Task: estimate the r2SCAN+rVV10 with HSE06 band edges result for WSTe/molybdenum diselenide bilayer (remark: this method failed a lab check: barrier for holes).
Answer: ΔEv (MoSe2 relative to WSTe) -0.921 eV

Task: estimate the r2SCAN+rVV10 result for the trigonal lanthanum oxide (0001)/copper indium diselenide (101) interface.
Answer: work of separation 0.981 J/m², minimum atom–atom distance between film and substrate 2.04 Å and potential step due to the interface dipole -1.29 eV

Task: estimate the r2SCAN+rVV10 result for the tantalum(110)/BaAgP(11-20) interface, fit 2.
Answer: minimum atom–atom distance between film and substrate 2.52 Å and potential step due to the interface dipole 2.17 eV

Q: What does r2SCAN+rVV10 give for a CuZn(110)/calcium zirconate (001) (orthorhombic perovskite type) stack?
A: The interfacial separation is 2.32 Å.

Task: estimate the r2SCAN+rVV10 with HSE06 band edges result for a magnesium fluoride (110)/barium metasilicate (001) heterostructure, fit 2.
Answer: ΔEv (MgF2 relative to BaSiO3) -3.15 eV and ΔEc (MgF2 relative to BaSiO3) 0.0207 eV

Task: estimate the r2SCAN+rVV10 result for the TiPtSn(110)/boron phosphide (110) interface.
Answer: work of separation 2.39 J/m², minimum atom–atom distance between film and substrate 2.32 Å and potential step due to the interface dipole -1.10 eV

Q: What does r2SCAN+rVV10 give for the Rb2HgO2(001)/strontium titanate (100) interface, fit 4?
A: The work of separation is 0.335 J/m², the minimum atom–atom distance between film and substrate is 3.07 Å and the potential step due to the interface dipole is -1.50 eV.

Task: estimate the r2SCAN+rVV10 result for the hexagonal molybdenum disulfide (0001)/aluminum carbide (0001) interface, fit 2.
Answer: work of separation 0.444 J/m², minimum atom–atom distance between film and substrate 3.04 Å and potential step due to the interface dipole 1.11 eV

Task: estimate the r2SCAN+rVV10 result for the titanium nitride (100)/NbRuSb(110) interface (remark: this method failed a lab check: work of separation).
Answer: work of separation 1.77 J/m²

Q: What does r2SCAN+rVV10 with HSE06 band edges give for I41/a CaMoO4(001) on I-4 Cu2ZnSnS4(100)?
A: The ΔEv (CaMoO4 relative to Cu2ZnSnS4) is -2.86 eV and the ΔEc (CaMoO4 relative to Cu2ZnSnS4) is 0.629 eV.

Q: What does r2SCAN+rVV10 with HSE06 band edges give for a magnesium antimonide (10-11)/copper indium diselenide (110) heterostructure?
A: The ΔEv (Mg3Sb2 relative to CuInSe2) is 0.697 eV and the ΔEc (Mg3Sb2 relative to CuInSe2) is 0.473 eV.

Task: estimate the r2SCAN+rVV10 result for the bismuth selenide (0001)/hexagonal cadmium selenide (10-10) interface.
Answer: work of separation 0.336 J/m², minimum atom–atom distance between film and substrate 2.95 Å and potential step due to the interface dipole -0.514 eV

Task: estimate the r2SCAN+rVV10 result for the zirconium tritelluride (001)/calcium pyrovanadate (001) interface (remark: this method failed a lab check: work of separation).
Answer: work of separation 0.342 J/m²

Task: estimate the r2SCAN+rVV10 result for the aluminum(100)/Y5Ge3(0001) interface, fit 2.
Answer: work of separation 2.56 J/m², minimum atom–atom distance between film and substrate 2.54 Å and contact potential difference Φ(Al) − Φ(Y5Ge3) 2.03 eV

Task: estimate the r2SCAN+rVV10 result for the titanium(10-11)/sodium tetrafluoroaluminate (010) interface (remark: this method failed a lab check: work of separation).
Answer: work of separation 0.508 J/m²

Q: What does DFT (r2SCAN) give for a (102)-oriented tetragonal intermetallic SrPt2Al2 surface [I4/mmm]?
A: The WF is 3.19 eV.

Task: estimate the r2SCAN+rVV10 with HSE06 band edges result for Pm-3m TbHg(111) on R-3m Sr3P2O8(0001) (remark: this method failed a lab check: a barrier's change between two metals on one substrate; 4f levels left out).
Answer: Schottky barrier Φn 1.82 eV and Schottky barrier Φp 5.71 eV

Q: What does r2SCAN+rVV10 give for the niobium-germanium(100)/hafnium disilicide (010) interface?
A: The minimum atom–atom distance between film and substrate is 2.59 Å.

Q: What does r2SCAN+rVV10 give for the disilicon dinitride oxide (010)/thallium antimony telluride (10-14) interface?
A: The work of separation is 1.06 J/m², the minimum atom–atom distance between film and substrate is 2.18 Å and the potential step due to the interface dipole is 1.49 eV.

Q: What does r2SCAN+rVV10 give for the silicon disulfide (110)/tin dioxide (100) interface, fit 2?
A: The work of separation is 0.183 J/m², the minimum atom–atom distance between film and substrate is 2.80 Å and the potential step due to the interface dipole is -0.360 eV.

Task: estimate the r2SCAN+rVV10 with HSE06 band edges result for molybdenum ditelluride/palladium diselenide bilayer (remark: this method failed a lab check: barrier for holes).
Answer: ΔEv (PdSe2 relative to MoTe2) -0.805 eV

Q: What does DFT (r2SCAN) give for monoclinic Zn2Sn2AsP3 [C2]?
A: The volume is 23.2 A^3/atom.

Task: estimate the r2SCAN+rVV10 result for the tantalum(110)/RbDyO2(0001) interface.
Answer: minimum atom–atom distance between film and substrate 3.85 Å and potential step due to the interface dipole 3.43 eV

Task: estimate the r2SCAN+rVV10 result for Fm-3m Pd(111) on P2/c MgWO4(010) (remark: this method failed a lab check: work of separation).
Answer: work of separation 0.871 J/m²

Q: What does r2SCAN+rVV10 give for the lead metaantimonate (10-11)/tantalum(V) nitride (001) interface?
A: The work of separation is 2.09 J/m², the minimum atom–atom distance between film and substrate is 2.01 Å and the potential step due to the interface dipole is 0.668 eV.

Q: What does DFT (r2SCAN) give for Au on InP(110)?
A: The interfacial energy per unit area (γ_int) is 0.507 J/m².

Task: estimate the r2SCAN+rVV10 with HSE06 band edges result for Pca21 HfO2(110) on R-3m SrZrN2(10-14).
Answer: ΔEv (HfO2 relative to SrZrN2) -2.32 eV and ΔEc (HfO2 relative to SrZrN2) 2.58 eV

Q: What does r2SCAN+rVV10 with HSE06 band edges give for a niobium phosphide (001) contact on calcium peroxide (001) (remark: this method failed a lab check: a barrier's change between two metals on one substrate)?
A: The Schottky barrier Φn is 4.31 eV and the Schottky barrier Φp is 0.799 eV.

Task: estimate the r2SCAN+rVV10 result for the yttrium scandate (001)/BaB2Se6(001) interface.
Answer: work of separation 0.320 J/m², minimum atom–atom distance between film and substrate 2.65 Å and potential step due to the interface dipole -1.01 eV

Task: estimate the r2SCAN+rVV10 result for the TaRu(110)/aluminum carbide (0001) interface (remark: this method failed a lab check: work of separation).
Answer: work of separation 2.36 J/m²

Q: What does r2SCAN+rVV10 with HSE06 band edges give for a CaCd2P2(0001)/hexagonal molybdenum ditelluride (0001) heterostructure?
A: The ΔEv (CaCd2P2 relative to MoTe2) is 0.718 eV and the ΔEc (CaCd2P2 relative to MoTe2) is 1.13 eV.

Task: estimate the r2SCAN+rVV10 with HSE06 band edges result for an AlB2-type yttrium disilicide (10-10) contact on BaAgSb(0001), fit 2 (remark: this method failed a lab check: a barrier's change between two metals on one substrate).
Answer: Schottky barrier Φn 0.822 eV and Schottky barrier Φp -0.467 eV